Calculated properties

gaseous boron trichloride (BCl3), Cl atom (bonded to B; one of 3 alike), isolated molecule | all-electron r²SCAN ΔSCF on r²SCAN+rVV10 geometries | core-level Cl 2p3/2 binding-energy shift (relative to Cl bonded to H in gaseous HCl) -0.49 eV
amorphous Ga-Zn oxide (Ga:Zn = 1:1), O atom (bonded to 2 Ga and 1 Zn; 3.96 Å from the defect) at interstitial H (charge -1; as H on metal; nearest metals Zn at 1.7 Å, Zn at 1.7 Å, Ga at 3.1 Å, Ga at 3.2 Å and Ga at 3.4 Å) | LAK on r²SCAN geometries (remark: such values missed their lab check; a learned potential made the glass; usually not the lowest form at this charge; the sign means little, as η is near 1) | quadrupole coupling C_Q of ¹⁷O -4.02 MHz
hexagonal Ti (space group P6_3/mmc), Ru on Ti's site at the I2 stacking fault on (0001) | RPBE on r²SCAN geometries (remark: not checked against measurements; a lower structure may be missing) | segregation energy (on the site nearest the fault plane, negative if bound) 0.064 eV | segregation energy (on the lowest site near the fault, negative if bound) -0.143 eV
Ni(CH2CHCH2)2 adsorbed on the mixed nickel/silicon-terminated (111) face of NiSi already covered with 2.6 N(CH3)2 species per square nanometer, 1.16 nm² cell | RPBE//rev-vdW-DF2 (remark: the same calculation in rev-vdW-DF2 missed its lab check on clean surfaces; the layer rearranges into a higher form than its reference, and a lower one may exist) | adsorption energy (negative if bound) 0.75 eV
bare amorphous HfO2, surface Hf atom (bonded to 5 O, and to O of the adsorbate; 1.7 Å below the adsorbate-free surface's top heavy atom) beside intact adsorbed MeOH, coverage 0.84 per nm² | r²SCAN ΔSCF on r²SCAN+rVV10 geometries (remark: its lab check passed, but had no case like this; one small patch, and a learned potential made the glass; at best metastable, as a reacted form is lower; less sure for a transition metal in a compound) | core-level Hf 4f7/2 binding-energy shift (relative to the substrate's own line) 0.54 eV | initial-state part of the Hf 4f7/2 shift (relative to the substrate's own line) 0.46 eV | final-state (screening) part of the Hf 4f7/2 shift (relative to the substrate's own line) 0.08 eV
amorphous InGaO_x (In/Ga = 2/1), O atom (neighbours Ga at 1.86 Å (which has 4 O), Ga at 1.88 Å (4 O), In at 2.08 Å (5 O); 1.87 Å from the defect) at an O vacancy (charge +2; the missing O was bonded to 3 In and 1 Ga; nearest metals Ga at 2.1 Å, In at 2.4 Å, In at 2.6 Å, Ga at 3.2 Å and In at 3.3 Å), 1 eV broadening, energy scale calibrated to ZnO's measured peak | r²SCAN with a full core hole (remark: such values missed their lab check; a learned potential made the glass) | onset of the O K-edge absorption (where the cross-section reaches 0.25 Mb) 532.46 eV | centroid of the O K-edge absorption (over 528 to 548 eV) 538.81 eV | peak energy of the O K-edge absorption (1st of 2 peaks) 534.8 eV | peak energy of the O K-edge absorption (2nd of 2 peaks) 546.3 eV
reaction Rh(EtCp)(chd)* → Rh(EtCp)* + chd* on Rh(111) precovered with 7.6 O per nm², 1.57 nm² cell, chd: 1,3-cyclohexadiene | RPBE//rev-vdW-DF2 (remark: the layer rearranges into a lower form than its reference; includes a transfer of charge that depends on the cell, and is probably overstated; the layer has a lower arrangement that the search missed; counts from the reactant's rearranged layer; the top may be too high, as its layer is in a higher form than the reactant's; the search may have missed a lower arrangement of the layer; DFT didn't follow the whole path) | activation barrier from the adsorbed reactant 1.62 eV
AlH(hfac) adsorbed on Al/Cu-terminated θ-CuAl2(101), hfac: hexafluoroacetylacetonate | rev-vdW-DF2 (remark: this method missed its lab check) | formation energy (against Al(s), H2O(g), CH4(g), HF(g) and H2(g)) 6.68 eV
gas-phase reaction Ti(CH3O)2I2 + CH3OH → Ti(CH3O)3I + HI | transition-state theory with Eckart tunneling on PW6B95-D3(BJ)//ωB97X-D3(BJ) (remark: the same calculation in ωB97M-V missed its lab check on rates) | log10 of the rate constant in cm³ molecule⁻¹ s⁻¹ (100 °C, high-pressure limit) -15.4 | log10 of the rate constant in cm³ molecule⁻¹ s⁻¹ (200 °C, high-pressure limit) -15.3 | log10 of the rate constant in cm³ molecule⁻¹ s⁻¹ (300 °C, high-pressure limit) -15.2 | log10 of the rate constant in cm³ molecule⁻¹ s⁻¹ (400 °C, high-pressure limit) -15.1
OH-terminated α-cristobalite SiO2(101) bearing 4.9 single Si–OH groups per square nanometer, C atom (in a molecule with no bond to the surface; bonded to O and 3 C) of intact adsorbed tBuOH, coverage 0.61 per nm² | HSE06 ΔSCF on r²SCAN+rVV10 geometries (remark: not checked against measurements) | core-level C 1s binding-energy shift (relative to C bonded to O and 3 C in gaseous tBuOH) 0.28 eV
AlN, substitutional P on the N site, charge +4 | r²SCAN (remark: such values missed their lab check; metastable, as the same atoms form a lower defect; an unsure alignment) | initial-state N 1s binding-energy shift from the perfect crystal (one atom 2.2 Å from the defect's centre) 3.42 eV | initial-state N 1s binding-energy shift from the perfect crystal (one atom 2.4 Å from the defect's centre) 3.73 eV | initial-state N 1s binding-energy shift from the perfect crystal (one atom 3.0 Å from the defect's centre) 1.49 eV | initial-state N 1s binding-energy shift from the perfect crystal (mean over 2 atoms 3.1 Å from the defect's centre) 1.54 eV | initial-state N 1s binding-energy shift from the perfect crystal (one atom 3.3 Å from the defect's centre) 1.87 eV | initial-state N 1s binding-energy shift from the perfect crystal (one atom 3.4 Å from the defect's centre) 1.73 eV
reaction Ru(cymene)(chd)* → Ru(cyclo[C(CH(CH2)(CH3))CHCHC(CH3)CHCH])(chd)* + H* on Ru(10-15) precovered with 5.9 O per nm², 1.69 nm² cell, chd: 1,3-cyclohexadiene, cymene: p-cymene | harmonic transition-state theory on RPBE//rev-vdW-DF2 (remark: the layer rearranges into a higher form than its reference, and a lower one may exist; an adsorbate's ring lies on the surface, and has nearly left its metal; an adsorbed state may be short-lived; it may split as it lands; the search may have missed a lower arrangement of the layer; may be too fast, as any rise to the separated fragments isn't counted; the reactant is unbound in this method, so this means little) | log10 of the forward rate constant in s⁻¹ (200 °C) 5.3 | log10 of the forward rate constant in s⁻¹ (300 °C) 6.5 | log10 of the forward rate constant in s⁻¹ (400 °C) 7.4
Si, complex formed by substitutional In and substitutional S, charge 0, spin 1/2, about C3v symmetry, nucleus: Si with 4 Si at 2.36 Å, 4.49 Å from the atom with the most spin, mean of 3 alike | HSE (remark: probably depends on the cell's size; the isotropic part lacks core polarization) | isotropic ²⁹Si hyperfine coupling a -7.71 MHz | axial ²⁹Si hyperfine coupling b (A∥ = a + 2b) 0.05 MHz
amorphous oxide with a metal composition of In:Ga:Zn = 2:1:3, O atom (bonded to 1 In, 1 Ga and 2 Zn; 2.76 Å from the defect) at an O vacancy holding one H (charge -1; as H on metal; the missing O was bonded to 2 In and 1 Ga; nearest metals Ga at 2.0 Å, In at 2.4 Å, In at 2.4 Å, Zn at 3.1 Å and Ga at 3.1 Å) | r²SCAN (remark: not checked against measurements; a learned potential made the glass; it may ionize in a larger cell; metals trap two of the electrons, and in HSE06 such forms are almost never as stable as charge +1; includes a lasting rearrangement of the glass; without the cell's charged background, about 0.2 eV higher per unit of positive charge; with the core hole its sign may differ) | initial-state O 1s binding-energy shift (relative to its element's mean in the defect-free film) -0.22 eV | initial-state O 1s binding-energy shift (relative to the same atom without the defect) 0.13 eV
a-InGaZnO4 at a low density of 5.24 g/cm³, Zn atom (neighbours O at 1.86 and 1.97 Å; H at 1.57 Å; nearest metal Ga at 2.99 Å; 1.57 Å from the defect) at an O vacancy with one H 3.7 Å away (charge -1; as H on metal; the missing O was bonded to 1 In and 2 Zn; the metals nearest to the vacant site are In at 1.7 Å, Zn at 1.8 Å, Zn at 1.9 Å, Zn at 2.5 Å and Zn at 3.2 Å) | r²SCAN ΔSCF (remark: not checked against measurements; a learned potential made the glass; metals trap two of the electrons, and in HSE06 such forms are almost never as stable as charge +1; without the cell's charged background, about 0.2 eV higher per unit of positive charge) | core-level Zn 2p binding-energy shift (relative to its element's mean in the defect-free film) 0.57 eV
wurtzite-type AlN with magnesium substituted on 8.33% and zirconium on 8.33% of the cation sites, (0001) film at +1% biaxial strain, one quasi-random Al40Mg4Zr4N48 cell, uniform polarization reversal through the layered hexagonal structure | r²SCAN (remark: the same calculation in r2SCAN+rVV10 missed its lab check; real films switch at far lower fields) | intrinsic coercive field from the path's steepest slope (forward) 25.5 MV/cm | intrinsic coercive field from the path's steepest slope (backward) 25.0 MV/cm
Ir (space group Fm-3m), cleavage through a sheet of Ga on Ir sites in the (111) plane, 3.91 Ga per nm² or 1 per 4 primitive cells of the plane, neutral cell, cut between atomic planes 2.22 Å apart | r²SCAN+rVV10 on r²SCAN geometries (remark: the same calculation in r2SCAN missed its lab check) | change in the relaxed work of separation per Ga atom (its segregation energy from the crystal to the new surface, negative if it embrittles) -0.61 eV | relative change in the relaxed work of separation (from the pure crystal's) -6.5 %
the reaction Ru(chd)(CO)3* → Ru(cyclo[CH2CHCHCHCHCH])(CO)3* + H* on Al-terminated RuAl(100) precovered with 4.3 C2H5 per nm², 1.61 nm² cell, chd: 1,3-cyclohexadiene | harmonic transition-state theory on RPBE//rev-vdW-DF2 (remark: the barrier may be too high, as the path starts above the reactants' lowest state; no saddle was found on the path; may be too fast, as any rise to the separated fragments isn't counted; the reactant is unbound in this method, so this means little) | log10 of the forward rate constant in s⁻¹ (200 °C) -26.9 | log10 of the forward rate constant in s⁻¹ (300 °C) -20.0 | log10 of the forward rate constant in s⁻¹ (400 °C) -15.2
GaAs, complex formed by a Ga-on-As antisite defect and substitutional N on the As site, charge 0, Cs symmetry | r²SCAN (remark: the ground state's spin is unsure; another spin is lower in r2SCAN) | mean distance from N to 4 Ga neighbours (for the defect's N, 64-site cell, one k-point) 2.077 Å | net spin moment 2 μB
cubic AuAl2 (space group Fm-3m), Hf diffusion by exchange with a vacancy, on Al's site, paired with a vacancy of Al | optB86b-vdW on r²SCAN geometries (remark: the same calculation in r2SCAN missed its lab check) | activation energy of diffusion at a fixed vacancy concentration 0.82 eV
alpha-quartz GeO2 (space group P3121), Al on Ge's site, charge 0, spin 1/2, about C1 symmetry, nucleus: O with 1 Ge at 1.82 Å and 1 Al at 1.87 Å, with the most spin | HSE (remark: HSE06, which gave the structure, may spread the hole too far) | net p spin on the atom (in its PAW sphere) 0.648 electrons
hexagonal Ta2AlC (space group P6_3/mmc), F in an interstitial position, most stable site, F next to 3 Al and 2 Ta, F taken from F2 gas | RPBE on rescaled r²SCAN geometries (remark: not checked against measurements) | solution energy (without zero-point energy) -1.74 eV | solution energy (with zero-point energy from r2SCAN) -1.73 eV
reaction AlH(iPr-amd)* → Al(iPr-amd)* + H* on Co(0001), iPr-amd: N,N'-diisopropylacetamidinate | harmonic transition-state theory on optB88-vdW//rev-vdW-DF2 (remark: the same calculation in rev-vdW-DF2 missed its lab check on barriers) | log10 of the forward rate constant in s⁻¹ (200 °C) 9.8 | log10 of the forward rate constant in s⁻¹ (300 °C) 10.3 | log10 of the forward rate constant in s⁻¹ (400 °C) 10.7
Y/P co-doped orthorhombic Pbcn HfO2 with 3.12% Y and 3.12% P on the cation sites, stress-free, one quasi-random Hf30YPO64 cell | GGA-PBEsol (remark: not checked against measurements) | energy relative to the polar Pca21 phase 62.4 meV per formula unit